First-principles data

compound & case & method & remark & result \\
\hline
atomic I on Ir (111) pre-dosed with MeCp at 1.9 nm⁻² & slab area 1.61 × 10⁻¹⁴ cm² per cell & rev-vdW-DF2 & this method missed its lab check on clean surfaces & adsorption energy (negative if bound) -2.92 eV \\
H2 adsorbate on a tetragonal MoSi2(112) slab with Si termination and a pre-existing Cl adlayer of 8.1 atoms nm⁻² & slab area 1.24 × 10⁻¹⁴ cm² per cell & r²SCAN+rVV10//rev-vdW-DF2 & the same calculation in rev-vdW-DF2 missed its lab check on clean surfaces; the surface itself rearranges; the layer rearranges into a lower form than its reference; may include a further rebuilding of the surface & adsorption energy (negative if bound) -0.05 eV; change in adsorption energy from the clean surface (positive if weaker) 0.00 eV \\
HNMe2 adsorbed on a free monolayer of MoSe2 & coverage 0.66 per nm², intact & rev-vdW-DF2//r²SCAN+rVV10 & not checked against measurements & adsorption energy (negative if bound) -0.36 eV \\
RuCp2 adsorbed on hydroxylated α-Al2O3(1-102), with 4.1 terminal OH and 4.1 bridging OH per nm² & not dissociated, surface concentration 0.82E14 cm-2 & rev-vdW-DF2//r²SCAN+rVV10 & not checked against measurements & adsorption energy (negative if bound) -0.70 eV \\
adsorbed Co(CO)4 on CoSi(100) (mixed Co/Si termination, CO precoverage 3.4 nm⁻²) & slab area 1.17 × 10⁻¹⁴ cm² per cell & r²SCAN+rVV10//rev-vdW-DF2 & the same calculation in rev-vdW-DF2 missed its lab check on clean surfaces; it may split as it lands; the slab's lower magnetic state isn't used & adsorption energy (negative if bound) -2.94 eV \\
AlClI2 adsorbed on Al-terminated D023-ZrAl3(110) & - & optB88-vdW//rev-vdW-DF2 & the same calculation in rev-vdW-DF2 missed its lab check; some starts fell apart, so it may be short-lived & adsorption energy (negative if bound) -2.47 eV; formation energy (against Al(s), HCl(g), HI(g) and H2(g)) -5.52 eV \\
adsorbed HCN on the Si-terminated (10-12) surface of TaSi2 at a preadsorbed Si coverage of 7.9 atoms nm⁻² & slab area 1.53 × 10⁻¹⁴ cm² per cell & rev-vdW-DF2 & this method missed its lab check on clean surfaces & adsorption energy (negative if bound) -1.53 eV; change in adsorption energy from the clean surface (positive if weaker) 0.55 eV \\
ZnEt2 adsorbed on diamond(111), with one H on each top C atom & not dissociated, surface concentration 1.14E14 cm-2 & RPBE-D3//r²SCAN+rVV10 & not checked against measurements & adsorption energy (negative if bound) -0.50 eV \\
PF3 adsorbed on Rh(100) & - & r²SCAN+rVV10//rev-vdW-DF2 & the same calculation in rev-vdW-DF2 missed its lab check & adsorption energy (negative if bound) -2.31 eV; formation energy (against HF(g), PH3(g) and H2(g)) -3.71 eV \\
SiH2(NHtBu)2 adsorbed on Ge(100)-(2×1), with one OH and one H on each dimer, and every OH on the same side of the row & not dissociated, surface concentration 0.39E14 cm-2 & ωB97M-V//r²SCAN+rVV10 & not checked against measurements; at best metastable, as a reacted form is lower in r2SCAN+rVV10 & adsorption energy (negative if bound) -0.98 eV \\
atomic I on Si-terminated NbSi2(10-12) with 5.2 I per nm² preadsorbed & slab area 1.53 × 10⁻¹⁴ cm² per cell & r²SCAN+rVV10//rev-vdW-DF2 & the same calculation in rev-vdW-DF2 missed its lab check on clean surfaces & adsorption energy (negative if bound) -2.56 eV; change in adsorption energy from the clean surface (positive if weaker) 0.33 eV \\
TaCl5 on clean Si0.5Ge0.5(100)-p(2×2) with buckled dimers & not dissociated, surface concentration 0.82E14 cm-2 & RPBE-D3//r²SCAN+rVV10 & the same calculation in r2SCAN+rVV10 missed its lab check; partly dissociated, with a bond stretched by over 18%; one random arrangement of the alloy & adsorption energy (negative if bound) -1.64 eV \\
HI adsorbed on Si-terminated PtSi(011) (axes b < a < c) precovered with 6.3 I per nm² & 1.58 nm² cell & rev-vdW-DF2 & this method missed its lab check on clean surfaces; the surface itself rearranges & adsorption energy (negative if bound) -0.25 eV \\
SiH4 adsorbed on Si-terminated C54-TiSi2(111) precovered with 6.6 I per nm² & 1.36 nm² cell & optB88-vdW//rev-vdW-DF2 & the same calculation in rev-vdW-DF2 missed its lab check on clean surfaces; the surface itself rearranges; an adsorbed state may be short-lived & adsorption energy (negative if bound) -0.27 eV \\
octafluorocyclobutane adsorbed on hydroxylated monoclinic HfO2(001), with 7.6 bridging OH per nm² & not dissociated, surface concentration 0.95E14 cm-2 & ωB97M-V//r²SCAN+rVV10 & not checked against measurements & adsorption energy (negative if bound) -0.50 eV \\
Ag(111) with adsorbed CO and no other surface species or termination layer & not dissociated, surface concentration 0.87E14 cm-2 & rev-vdW-DF2 & the same calculation in r2SCAN+rVV10 missed its lab check & adsorption energy (negative if bound) -0.29 eV \\
SiHMe3 adsorbed on GaN(0001), with OH on three in four of the top Ga atoms and H2O on the rest & coverage 0.95 per nm², intact & RPBE-D3//r²SCAN+rVV10 & not checked against measurements; the slab has an unscreened polarization field; the surface is metastable, as it has a lower form & adsorption energy (negative if bound) -0.35 eV \\
NH-precovered Mo(321) (12.6 NH per nm²) with adsorbed N2H4 & slab area 1.11 × 10⁻¹⁴ cm² per cell & optB88-vdW//rev-vdW-DF2 & the same calculation in rev-vdW-DF2 missed its lab check on clean surfaces & adsorption energy (negative if bound) -1.16 eV; change in adsorption energy from the clean surface (positive if weaker) 0.69 eV \\
Al(CH3)3 adsorbed on Al-terminated Al3Ti(110) precovered with 8.6 CH3 per nm² & 1.4 nm² cell & rev-vdW-DF2 & this method missed its lab check on clean surfaces; the surface itself rearranges; the layer rearranges into a lower form than its reference; an adsorbed state may be short-lived; it may split as it lands; the layer has a lower arrangement that the search missed; the layer is metastable & adsorption energy (negative if bound) -0.46 eV \\
Ni(PF3)4* on Ni/Si-terminated NiSi(111) precovered with 5.2 Cl*/nm² & slab area 1.54 × 10⁻¹⁴ cm² per cell & r²SCAN+rVV10//rev-vdW-DF2 & the same calculation in rev-vdW-DF2 missed its lab check on clean surfaces; the search may have missed a lower arrangement of the layer & adsorption energy (negative if bound) -0.62 eV; change in adsorption energy from the clean surface (positive if weaker) 0.01 eV \\
SiH3(NMe2) adsorbed on α-cristobalite SiO2(101) with 4.9 NH2 per nm² & coverage 0.61 per nm², intact & RPBE-D3//r²SCAN+rVV10 & not checked against measurements; the surface is metastable, as it has a lower form & adsorption energy (negative if bound) -0.49 eV \\
SiMe3Cl adsorbed on hydroxylated monoclinic ZrO2(-111), with 2.3 terminal OH, 2.3 bridging OH and 2.3 H2O per nm² & not dissociated, surface concentration 0.75E14 cm-2 & ωB97M-V//r²SCAN+rVV10 & not checked against measurements; at best metastable, as a reacted form is lower in r2SCAN+rVV10 & adsorption energy (negative if bound) -0.71 eV \\
acetic acid adsorbed on bare anatase TiO2(001) & not dissociated, surface concentration 0.78E14 cm-2 & r²SCAN+rVV10 & the real surface's reconstruction is left out; the surface is metastable, as it has a lower form; at best metastable, as a reacted form is lower in r2SCAN+rVV10; a bond of the surface opens & adsorption energy (negative if bound) -2.17 eV \\
CO2 adsorbed on bare bixbyite Y2O3(111) & coverage 0.52 per nm², intact & r²SCAN+rVV10 & - & adsorption energy (negative if bound) -1.71 eV \\
SiH2I2 adsorbed on Si-terminated Mo5Si3(110) & - & r²SCAN+rVV10//rev-vdW-DF2 & the same calculation in rev-vdW-DF2 missed its lab check; some starts fell apart, so it may be short-lived & adsorption energy (negative if bound) -2.10 eV; formation energy (against HI(g), SiH4(g) and H2(g)) -3.51 eV \\
BF3 adsorbed on hydroxylated bixbyite In2O3(111) with 3.4 × 10¹⁴ bridging OH per cm² & not dissociated, surface concentration 0.56E14 cm-2 & HSE06-D3//r²SCAN+rVV10 & not checked against measurements & adsorption energy (negative if bound) -2.11 eV \\
GeH4 adsorbed on the clean GaAs(110) surface & not dissociated, surface concentration 0.74E14 cm-2 & HSE06-D3//r²SCAN+rVV10 & the same calculation in r2SCAN+rVV10 missed its lab check & adsorption energy (negative if bound) -0.48 eV \\
adsorbed RuCl4 on the mixed Ru/Si-terminated (110) surface of CsCl-type RuSi with a precoverage of 6.2 Cl atoms per nm² & slab area 0.97 × 10⁻¹⁴ cm² per cell & RPBE//rev-vdW-DF2 & the same calculation in rev-vdW-DF2 missed its lab check on clean surfaces; the surface itself rearranges; the layer rearranges into a higher form than its reference, and a lower one may exist; an adsorbed state may be short-lived; the search may have missed a lower arrangement of the layer & adsorption energy (negative if bound) 0.84 eV; change in adsorption energy from the clean surface (positive if weaker) 3.18 eV \\
CH3CH(CH3)OH on Ru(0001) with 1.3 hfac nm⁻² preadsorbed & 1.59 nm² cell, hfac: hexafluoroacetylacetonate & optB88-vdW//rev-vdW-DF2 & the same calculation in rev-vdW-DF2 missed its lab check on clean surfaces & adsorption energy (negative if bound) -1.57 eV \\
N2O adsorbed on fluorinated rutile SnO2(110) with 4.7 terminal and 4.7 bridging F per nm² & not dissociated, surface concentration 0.78E14 cm-2 & HSE06-D3//r²SCAN+rVV10 & not checked against measurements; depends on the slab's thickness & adsorption energy (negative if bound) -0.26 eV \\
SiH3(NMe2) adsorbed on Cu(100), with half a layer of Cl in fourfold hollows (c(2×2)) & not dissociated, surface concentration 0.99E14 cm-2 & r²SCAN+rVV10 & not checked against measurements & adsorption energy (negative if bound) -0.38 eV \\
SiBr4 on Si(111) whose top Si atoms each carry one H & not dissociated, surface concentration 0.87E14 cm-2 & ωB97M-V//r²SCAN+rVV10 & not checked against measurements & adsorption energy (negative if bound) -0.42 eV \\